## monoclinic ZrO2, complex of interstitial oxygen and a germanium-on-zirconium substitution, lowest-energy structure taken separately for each charge
DD-r2SCAN results
remark: the supercell may bias an open shell's anisotropy; not checked against measurements
lowest eigenvalue of the elastic dipole tensor in charge state +1, with the Fermi level at the VBM (positive for lattice expansion): -6.6 eV
middle of the three eigenvalues of the elastic dipole P, charge state q = +1, Fermi level pinned at the VBM, P > 0 for expansion: 1.6 eV
largest principal value of the elastic dipole tensor in charge state +1 with the Fermi level at the VBM (positive for lattice expansion): 11.2 eV

## α-Al2O3 [R-3c, #167], zirconium-on-aluminum substitution, lowest-energy structure taken separately for each charge
r2SCAN meta-GGA results
remark: not checked against measurements
lowest eigenvalue of the elastic dipole tensor in charge state +1, with the Fermi level at the VBM (positive for lattice expansion): 15.9 eV
middle of the three eigenvalues of the elastic dipole P, charge state q = +1, Fermi level pinned at the VBM, P > 0 for expansion: 15.9 eV
largest principal value of the elastic dipole tensor in charge state +1 with the Fermi level at the VBM (positive for lattice expansion): 18.6 eV

## 4H-SiC, complex of hydrogen at an interstitial site and interstitial carbon, lowest-energy structure taken separately for each charge
r2SCAN meta-GGA results
remark: not checked against measurements
lowest eigenvalue of the elastic dipole tensor in charge state +1, with the Fermi level at the VBM (positive for lattice expansion): 11.8 eV
middle of the three eigenvalues of the elastic dipole P, charge state q = +1, Fermi level pinned at the VBM, P > 0 for expansion: 15.3 eV
largest principal value of the elastic dipole tensor in charge state +1 with the Fermi level at the VBM (positive for lattice expansion): 30.9 eV

## sinoite (Si2N2O), complex of a nitrogen vacancy defect and oxygen on the nitrogen site, lowest-energy structure taken separately for each charge
HSE06 hybrid DFT results
remark: not checked against measurements
lowest eigenvalue of the elastic dipole tensor in charge state -2, with the Fermi level at the VBM (positive for lattice expansion): -12.4 eV
middle of the three eigenvalues of the elastic dipole P, charge state q = -2, Fermi level pinned at the VBM, P > 0 for expansion: 7.7 eV
largest principal value of the elastic dipole tensor in charge state -2 with the Fermi level at the VBM (positive for lattice expansion): 23.1 eV

## wurtzite GaN, zinc at an interstitial site, at the energy minimum of the migration path
r2SCAN meta-GGA results
remark: a rival form or path lies close; not checked against measurements
lowest eigenvalue of the elastic dipole tensor in charge state +2, with the Fermi level at the VBM (positive for lattice expansion): 11.6 eV
middle of the three eigenvalues of the elastic dipole P, charge state q = +2, Fermi level pinned at the VBM, P > 0 for expansion: 18.4 eV
largest principal value of the elastic dipole tensor in charge state +2 with the Fermi level at the VBM (positive for lattice expansion): 18.4 eV

## beta-Si3N4, germanium-on-nitrogen substitution, lowest-energy structure taken separately for each charge
HSE06 hybrid DFT results
remark: not checked against measurements
lowest eigenvalue of the elastic dipole tensor in charge state +3, with the Fermi level at the VBM (positive for lattice expansion): -11.0 eV
middle of the three eigenvalues of the elastic dipole P, charge state q = +3, Fermi level pinned at the VBM, P > 0 for expansion: 8.3 eV
largest principal value of the elastic dipole tensor in charge state +3 with the Fermi level at the VBM (positive for lattice expansion): 17.5 eV

## rutile GeO2 [P42/mnm], interstitial Ga, in the lowest form on its migration path
DFT (PBEsol) results
remark: a rival form or path lies close; not checked against measurements
lowest eigenvalue of the elastic dipole tensor in charge state +3, with the Fermi level at the VBM (positive for lattice expansion): 21.0 eV
middle of the three eigenvalues of the elastic dipole P, charge state q = +3, Fermi level pinned at the VBM, P > 0 for expansion: 21.7 eV
largest principal value of the elastic dipole tensor in charge state +3 with the Fermi level at the VBM (positive for lattice expansion): 39.5 eV

## fcc Rh, nickel–vacancy pair, at the energy minimum of the migration path
RPBE results
remark: the same calculation in PBEsol missed its lab check
P_min, lowest principal value of the elastic dipole tensor P_ij (P > 0 for expansion): -11.4 eV
second-largest principal component of the elastic dipole tensor (positive if the defect expands the lattice): -11.3 eV
maximum eigenvalue of the elastic dipole tensor P_ij (positive = expansive): -9.7 eV

## A-La2O3, antimony-on-lanthanum substitution, lowest-energy structure taken separately for each charge
DD-r2SCAN results
remark: not checked against measurements
lowest eigenvalue of the elastic dipole tensor in charge state -2, with the Fermi level at the VBM (positive for lattice expansion): 8.9 eV
middle of the three eigenvalues of the elastic dipole P, charge state q = -2, Fermi level pinned at the VBM, P > 0 for expansion: 17.2 eV
largest principal value of the elastic dipole tensor in charge state -2 with the Fermi level at the VBM (positive for lattice expansion): 22.7 eV

## θ-TaN [P-6m2, #187], complex of a tantalum vacancy defect and a gallium-on-tantalum substitution, at the energy minimum of the migration path
r2SCAN meta-GGA results
remark: a rival form or path lies close; not checked against measurements
P_min, lowest principal value of the elastic dipole tensor P_ij (P > 0 for expansion): -22.3 eV
second-largest principal component of the elastic dipole tensor (positive if the defect expands the lattice): -5.0 eV
maximum eigenvalue of the elastic dipole tensor P_ij (positive = expansive): 1.1 eV

## monoclinic HfZrO4 [Pc, #7], indium at an interstitial site, atomically ordered alloy, minimum-energy site along the migration pathway
HSE06 hybrid DFT results
remark: depends on the cell's size; a rival form or path lies close; not checked against measurements
lowest eigenvalue of the elastic dipole tensor in charge state +3, with the Fermi level at the VBM (positive for lattice expansion): 26.1 eV
middle of the three eigenvalues of the elastic dipole P, charge state q = +3, Fermi level pinned at the VBM, P > 0 for expansion: 31.6 eV
largest principal value of the elastic dipole tensor in charge state +3 with the Fermi level at the VBM (positive for lattice expansion): 50.1 eV

## monoclinic HfO2, titanium at an interstitial site, lowest-energy structure taken separately for each charge
DD-r2SCAN results
remark: the supercell may bias an open shell's anisotropy; not checked against measurements
lowest eigenvalue of the elastic dipole tensor in charge state +3, with the Fermi level at the VBM (positive for lattice expansion): -4.2 eV
middle of the three eigenvalues of the elastic dipole P, charge state q = +3, Fermi level pinned at the VBM, P > 0 for expansion: 12.5 eV
largest principal value of the elastic dipole tensor in charge state +3 with the Fermi level at the VBM (positive for lattice expansion): 26.2 eV

## diamond (C), aluminum–vacancy pair, lowest-energy structure taken separately for each charge
DD-r2SCAN results
lowest eigenvalue of the elastic dipole tensor in charge state -1, with the Fermi level at the VBM (positive for lattice expansion): -9.9 eV
middle of the three eigenvalues of the elastic dipole P, charge state q = -1, Fermi level pinned at the VBM, P > 0 for expansion: 26.4 eV
largest principal value of the elastic dipole tensor in charge state -1 with the Fermi level at the VBM (positive for lattice expansion): 26.4 eV

## monoclinic Ga2O3, magnesium-on-gallium substitution, lowest-energy structure taken separately for each charge
HSEsol results
remark: the supercell may bias an open shell's anisotropy; not checked against measurements
lowest eigenvalue of the elastic dipole tensor in charge state +1, with the Fermi level at the VBM (positive for lattice expansion): 1.7 eV
middle of the three eigenvalues of the elastic dipole P, charge state q = +1, Fermi level pinned at the VBM, P > 0 for expansion: 7.4 eV
largest principal value of the elastic dipole tensor in charge state +1 with the Fermi level at the VBM (positive for lattice expansion): 8.9 eV

## diamond cubic Si, germanium at an interstitial site, at the energy minimum of the migration path
r2SCAN meta-GGA results
remark: a rival form or path lies close; this method missed its lab check
algebraically smallest eigenvalue of P_ij, the elastic dipole tensor, in the 0 charge state (positive if the crystal expands): 4.2 eV
middle principal value of the elastic dipole tensor P_ij at q = 0 (positive = expands the crystal): 7.0 eV
largest principal value of the elastic dipole tensor in charge state 0 (positive for lattice expansion): 16.2 eV

## B20 CoSi [P213, #198], boron-on-silicon substitution
DFT (PBEsol) results
remark: not checked against measurements
P_min, lowest principal value of the elastic dipole tensor P_ij (P > 0 for expansion): -9.7 eV
second-largest principal component of the elastic dipole tensor (positive if the defect expands the lattice): -6.1 eV
maximum eigenvalue of the elastic dipole tensor P_ij (positive = expansive): -6.1 eV

## 2H-AlN, hafnium-on-aluminum substitution, lowest-energy structure taken separately for each charge
HSE06 hybrid DFT results
remark: the spin is unsure; not checked against measurements
lowest eigenvalue of the elastic dipole tensor in charge state -1, with the Fermi level at the VBM (positive for lattice expansion): 4.6 eV
middle of the three eigenvalues of the elastic dipole P, charge state q = -1, Fermi level pinned at the VBM, P > 0 for expansion: 21.0 eV
largest principal value of the elastic dipole tensor in charge state -1 with the Fermi level at the VBM (positive for lattice expansion): 21.2 eV

## zincblende InP [F-43m, #216], complex of an indium vacancy defect and a nitrogen-on-phosphorus substitution, lowest-energy structure taken separately for each charge
DD-r2SCAN results
lowest eigenvalue of the elastic dipole tensor in charge state -2, with the Fermi level at the VBM (positive for lattice expansion): -17.0 eV
middle of the three eigenvalues of the elastic dipole P, charge state q = -2, Fermi level pinned at the VBM, P > 0 for expansion: -13.5 eV
largest principal value of the elastic dipole tensor in charge state -2 with the Fermi level at the VBM (positive for lattice expansion): -7.6 eV

## monoclinic InGaZnO4 [P2/m, #10], complex of fluorine at an interstitial site and fluorine at an interstitial site, cations ordered, energetically most favourable configuration at each charge
DD-r2SCAN results
remark: not checked against measurements
lowest eigenvalue of the elastic dipole tensor in charge state -2, with the Fermi level at the VBM (positive for lattice expansion): 3.8 eV
middle of the three eigenvalues of the elastic dipole P, charge state q = -2, Fermi level pinned at the VBM, P > 0 for expansion: 21.6 eV
largest principal value of the elastic dipole tensor in charge state -2 with the Fermi level at the VBM (positive for lattice expansion): 30.2 eV

## α-Ti, molybdenum–vacancy pair, at the energy minimum of the migration path
DFT (PBEsol) results
remark: a rival form or path lies close; this method missed its lab check
P_min, lowest principal value of the elastic dipole tensor P_ij (P > 0 for expansion): -12.0 eV
second-largest principal component of the elastic dipole tensor (positive if the defect expands the lattice): -9.1 eV
maximum eigenvalue of the elastic dipole tensor P_ij (positive = expansive): 0.6 eV

## zincblende BN, complex of a nitrogen vacancy defect and a carbon-on-boron substitution, lowest-energy structure taken separately for each charge
DD-r2SCAN results
remark: the pair may not be bound; not checked against measurements
lowest eigenvalue of the elastic dipole tensor in charge state +2, with the Fermi level at the VBM (positive for lattice expansion): -2.2 eV
middle of the three eigenvalues of the elastic dipole P, charge state q = +2, Fermi level pinned at the VBM, P > 0 for expansion: 0.2 eV
largest principal value of the elastic dipole tensor in charge state +2 with the Fermi level at the VBM (positive for lattice expansion): 0.2 eV

## C16 CuAl2, zinc-on-aluminum substitution
DFT (PBEsol) results
remark: not checked against measurements
P_min, lowest principal value of the elastic dipole tensor P_ij (P > 0 for expansion): -1.9 eV
second-largest principal component of the elastic dipole tensor (positive if the defect expands the lattice): -0.6 eV
maximum eigenvalue of the elastic dipole tensor P_ij (positive = expansive): 0.2 eV

## bixbyite In2O3, bismuth-on-indium substitution, lowest-energy structure taken separately for each charge
DD-r2SCAN results
remark: not checked against measurements
algebraically smallest eigenvalue of P_ij, the elastic dipole tensor, in the 0 charge state (positive if the crystal expands): 8.8 eV
middle principal value of the elastic dipole tensor P_ij at q = 0 (positive = expands the crystal): 11.2 eV
largest principal value of the elastic dipole tensor in charge state 0 (positive for lattice expansion): 12.6 eV

## zincite (ZnO), iron-on-zinc substitution, lowest-energy structure taken separately for each charge
HSE06 hybrid DFT results
remark: not checked against measurements
algebraically smallest eigenvalue of P_ij, the elastic dipole tensor, in the 0 charge state (positive if the crystal expands): 0.8 eV
middle principal value of the elastic dipole tensor P_ij at q = 0 (positive = expands the crystal): 1.0 eV
largest principal value of the elastic dipole tensor in charge state 0 (positive for lattice expansion): 2.0 eV

## CuAu-I ordered InGaAs2 [P-4m2], Ru on Ga's site, an ordered alloy, in its lowest form at each charge
DD-r2SCAN results
remark: not checked against measurements
algebraically smallest eigenvalue of P_ij, the elastic dipole tensor, in the 0 charge state (positive if the crystal expands): -4.1 eV
middle principal value of the elastic dipole tensor P_ij at q = 0 (positive = expands the crystal): -3.3 eV
largest principal value of the elastic dipole tensor in charge state 0 (positive for lattice expansion): 2.4 eV

## cubic Y2O3, fluorine-on-oxygen substitution, lowest-energy structure taken separately for each charge
r2SCAN meta-GGA results
remark: not checked against measurements
lowest eigenvalue of the elastic dipole tensor in charge state -1, with the Fermi level at the VBM (positive for lattice expansion): 4.7 eV
middle of the three eigenvalues of the elastic dipole P, charge state q = -1, Fermi level pinned at the VBM, P > 0 for expansion: 5.9 eV
largest principal value of the elastic dipole tensor in charge state -1 with the Fermi level at the VBM (positive for lattice expansion): 6.1 eV

## Ge-I, hafnium at an interstitial site, at the energy minimum of the migration path
r2SCAN meta-GGA results
remark: this method missed its lab check
lowest eigenvalue of the elastic dipole tensor in charge state +2, with the Fermi level at the VBM (positive for lattice expansion): 9.6 eV
middle of the three eigenvalues of the elastic dipole P, charge state q = +2, Fermi level pinned at the VBM, P > 0 for expansion: 9.6 eV
largest principal value of the elastic dipole tensor in charge state +2 with the Fermi level at the VBM (positive for lattice expansion): 13.2 eV

## Ta [Im-3m], Mg on Ta's site next to a vacancy of Ta, in the lowest form on its migration path
r2SCAN meta-GGA results
remark: a rival form or path lies close; the same calculation in PBEsol missed its lab check
P_min, lowest principal value of the elastic dipole tensor P_ij (P > 0 for expansion): -9.1 eV
second-largest principal component of the elastic dipole tensor (positive if the defect expands the lattice): -7.6 eV
maximum eigenvalue of the elastic dipole tensor P_ij (positive = expansive): -7.6 eV

## alpha-quartz SiO2, platinum-on-silicon substitution, lowest-energy structure taken separately for each charge
DD-r2SCAN results
remark: the supercell may bias an open shell's anisotropy; not checked against measurements
algebraically smallest eigenvalue of P_ij, the elastic dipole tensor, in the 0 charge state (positive if the crystal expands): 0.2 eV
middle principal value of the elastic dipole tensor P_ij at q = 0 (positive = expands the crystal): 4.1 eV
largest principal value of the elastic dipole tensor in charge state 0 (positive for lattice expansion): 14.5 eV